With DFT (r2SCAN), we obtain for Ta2Au2Ge (P1) a volume of 17.3 Å³/atom.
With hybrid DFT (HSE06), we obtain for ordered TlSn0.5Ge0.5Te2 (I-42m) a calculated band gap of 0.00 eV.